SevenNet-l3i5 (machine-learned potential) predicts that orthorhombic LiO in #62 has a heat of formation of -1.39 eV per atom. When Li2O2 (P63/mmc) is measured, the formation enthalpy is -151.7 kcal/mol (298 K). r2SCAN predicts that the (001) surface of Ti2V3C4 in C2/m (19.0 Å film) has a density of states within about 0.2 eV of the Fermi energy of 0.545 states/eV per atom. r2SCAN gives Sn incorporated on the Al sublattice (SnAl) (next to 6 Al and 6 Cu) in trigonal Ni3Cu3Al2 in #156 (with 25% tin) an a-axis length of 2.688 Å, a lattice parameter c of 16.17 Å, a mean dopant–neighbour distance over the 12 closest atoms of 2.798 Å and a volumetric strain based on volume per atom of 6.409 %. HSE06 predicts that hexagonal Zr3Rh2AuAl3 in #189 (remark: doubtful: it includes the strain energy of another functional's geometry) has a heat of formation of -0.92 eV per atom. PET-MAD-S 1.6 (machine-learned potential) predicts that monoclinic Ga3N2P in #5 has a heat of formation of -0.45 eV per atom. HSEsol predicts that the (100) surface of W2Co3Pt4 in C2/m (12.1 Å film) (remark: doubtful) has a workfunction of 4.25 eV. optB88-vdW gives a (11-20) slab of trigonal MgIn6Sn2 in #164 (5.2 Å thick layer) a calculated electronic band gap of 0.00 eV. PBEsol gives a (0 1 0) slab of orthorhombic V4NiGa in #65 (12.4 Å thick layer) a workfunction of 5.26 eV. PBEsol gives a neutral O-site vacancy (v_O) (site 2 of 2) in orthorhombic Ca2VO3 in #71 (relative to the pure elements, supercell of 36 atoms) a defect formation energy of 6.07 eV. PBEsol gives a (11-20) slab of wurtzite AlAs (18.0 Å thick layer) a calculated electronic band gap of 1.39 eV. Experimentally, bulk AlAs (F-43m) has a band gap of 2.16 eV (298 K). r2SCAN predicts that a (11-20) slab of rhombohedral CoCu2Al in #160 (5.2 Å thick layer) has a workfunction of 4.30 eV. LDA gives Al substituting for Cr in Cr2MoVN4 in P-6m2 (25% Al) a density of states within about 0.4 eV of the Fermi energy of 0.457 states/eV per atom. r2SCAN gives Li4Tl2Al2SeS7 in P1 (remark: doubtful: it includes the strain energy of another functional's geometry) a formation energy referenced to the I-4 phases of Li2TlAlSe4 and Li2TlAlS4 of 1.874 meV atom⁻¹. HSE06 gives Ge substituting for Sn in PbSnSSe in R-3m (1 in 8) (remark: doubtful: the cells may differ in a second way, such as a distortion that only some of them made, so their differences needn't come from the stated change) a calculated largest energy gap near the Fermi level of 0.587 eV and a calculated E_LUMO − E_HOMO of 0.587 eV. HSEsol gives the (110) surface of MgLaZnIn in F-43m (7.7 Å film) a workfunction of 3.85 eV. r2SCANh gives a neutral Se-site vacancy (VSe) (site 1 of 4) in monoclinic KLaGeSe4 in #4 (28-atom supercell) a calculated largest energy gap near the Fermi level of 2.539 eV and a calculated E_LUMO − E_HOMO of 2.539 eV. PBEsol predicts that P incorporated on the Se sublattice (PSe) in hexagonal FrScSe2 in #194 (site fraction 1/16) (remark: doubtful) has a net magnetic moment of the simulation cell (spin only) of 0.333 Bohr magnetons and a largest on-site spin moment of 0.102 Bohr magnetons. HSE06 gives orthorhombic Cu2CdGeSe2S2 in #42 a strong-absorption onset (α = 10 μm⁻¹) of 2.212 eV, a reflectance at 589 nm of 27.90 %, an index of refraction at 589 nm of 3.192, an absorption index k at 589 nm of 0.368, an index of refraction at 193 nm of 2.443 and an absorption index k at 193 nm of 1.776. r2SCAN predicts that rhombohedral InGa6As7 in #146 has an a-axis length of 10.72 Å and a lattice parameter c of 9.931 Å. LDA gives a (1 0 1) slab of tetragonal CrSi in #129 (10.3 Å thick layer) a density of states within about 0.2 eV of the Fermi energy of 0.484 states/eV per atom. HSE06 gives O substituting for Si in beta-MoSi2 in P6222 (1 in 18) a calculated E_LUMO − E_HOMO of 0.000 eV. HSE06 gives a (1 1 0) slab of tetragonal IrPt8 in #139 (5.9 Å thick layer) a workfunction of 5.75 eV. r2SCAN predicts that a neutral Rb self-interstitial (Rb_i) in tetragonal RbCuF3 in #127 (30-atom supercell) has a density of states within about 0.4 eV of the Fermi energy of 0.309 states/eV per atom. r2SCAN gives S incorporated on the N sublattice (SN) in rhombohedral La3AlN in #166 (site fraction 1/7) an energy of substitution of -0.32 eV.